First-principles data

We ran GGA-PBEsol on a (111)-oriented surface of CuAl$_3$ (space group Pm-3m) (9.0-Å-thick slab) and found that its ⟨d$_{NN}$⟩ is 2.667 Å, its film thickness (nucleus to nucleus) is 6.773 Å and its separation of the closest pair of atoms is 2.624 Å.
We ran GGA-PBE on a (11-20)-oriented surface of CdInAlO$_4$ (space group R3m) (5.0-Å-thick slab) and found that its ⟨d$_{NN}$⟩ is 1.955 Å, its film thickness (nucleus to nucleus) is 3.940 Å and its separation of the closest pair of atoms is 1.776 Å.
We ran r²SCAN on a (010)-oriented surface of Zr$_2$NbCN$_2$ (space group Imm2) (9.0-Å-thick slab) and found that its ⟨d$_{NN}$⟩ is 2.179 Å, its film thickness (nucleus to nucleus) is 6.941 Å and its separation of the closest pair of atoms is 2.058 Å.
When the (001) surface of Ni3Al4 (space group C2/m) (4.5 Å film) is calculated with GGA-PBEsol, the ⟨d$_{NN}$⟩ is 2.377 Å, the film thickness (nucleus to nucleus) is 2.860 Å and the separation of the closest pair of atoms is 2.372 Å.
When the (001) surface of K3Cl2Br (space group Immm) (13.8 Å film) is calculated with GGA-PBE, the ⟨d$_{NN}$⟩ is 3.157 Å, the film thickness (nucleus to nucleus) is 11.35 Å and the separation of the closest pair of atoms is 3.130 Å.
We ran GGA-PBEsol on a (11-20) film of AsP (about 9 Å thick, with Sb for the outermost As) and found that its ⟨d$_{NN}$⟩ is 2.405 Å, its thickness between the outermost atoms is 7.659 Å and its d$_{NN}$ between a substituted site and the rest of the film is 2.485 Å.
We ran PBE+D3(BJ) on a freestanding sheet of BiSbS$_3$ (space group P2$_1$/m) (1L) and found that its ⟨d$_{NN}$⟩ is 2.665 Å, its thickness between the outermost atoms is 6.579 Å, its cell parameter a is 3.931 Å and its b-axis length is 6.886 Å.
We ran GGA-PBE on a (11-20)-oriented surface of RuCoNiGe$_6$ (space group P3m1) (8.1-Å-thick slab) and found that its ⟨d$_{NN}$⟩ is 2.416 Å, its film thickness (nucleus to nucleus) is 6.417 Å and its separation of the closest pair of atoms is 2.313 Å.
When a (11-20)-oriented surface of hexagonal MoP (11.2-Å-thick slab) is calculated with GGA-PBEsol, the ⟨d$_{NN}$⟩ is 2.408 Å, the film thickness (nucleus to nucleus) is 9.893 Å and the separation of the closest pair of atoms is 2.357 Å.
When a freestanding sheet of PbBr$_2$ (space group Cmce) (2-layer-thick film) is calculated with rev-vdW-DF2, the ⟨d$_{NN}$⟩ is 3.052 Å, the thickness between the outermost atoms is 9.941 Å and the mean spacing of neighbouring layers is 6.530 Å.
We ran PBE+D3(BJ) on a freestanding sheet of ordered BiSbSe$_{1.5}$S$_{0.5}$Te (space group Pm) (2-layer-thick film) and found that its ⟨d$_{NN}$⟩ is 2.846 Å, its thickness between the outermost atoms is 16.89 Å and its mean spacing of neighbouring layers is 9.629 Å.
When a freestanding sheet of ordered Sn$_{0.5}$Ge$_{0.5}$S$_2$ (space group I4$_1$/a) (2-layer-thick film) is calculated with r²SCAN+D3(BJ), the ⟨d$_{NN}$⟩ is 2.260 Å, the thickness between the outermost atoms is 8.486 Å and the mean spacing of neighbouring layers is 5.564 Å.